DFT results

With DFT (r2SCAN), we obtain for moncheite (platinum ditelluride) a phonon cutoff energy of 22 meV.

With DFT (r2SCAN), we obtain for LuNiGe2 (Cmcm, No. 63) a phonon cutoff energy of 38 meV.

With DFT (r2SCAN), we obtain for Ni2P (P-62m) a phonon cutoff energy of 58 meV.

With DFT (r2SCAN), we obtain for GaZr3N2 (P63/mmc, No. 194) a phonon cutoff energy of 64 meV.

Calculations on BaPt2 (Fd-3m) with PBEsol + spin-orbit coupling yield a phonon cutoff energy of 21 meV.

With DFT (r2SCAN), we obtain for TaGe (P213, No. 198) a phonon cutoff energy of 35 meV.

Calculations on ThNiSi (I41md) with DFT (r2SCAN) yield a phonon cutoff energy of 44 meV.

With PBEsol + spin-orbit coupling, we obtain for Pt2CuIn (P4/mmm, No. 123) a phonon cutoff energy of 28 meV.

Calculations on C15 YRh2 with DFT (r2SCAN) yield a phonon cutoff energy of 32 meV.

Calculations on YPdCuSi2 (I-4m2, No. 119) with DFT (r2SCAN) yield a phonon cutoff energy of 55 meV.

With PBEsol + spin-orbit coupling, we obtain for LaIrIn5 (P4/mmm) a phonon cutoff energy of 23 meV.

Calculations on CaIn (I4/mmm, No. 139) with DFT (r2SCAN) yield a phonon cutoff energy of 25 meV.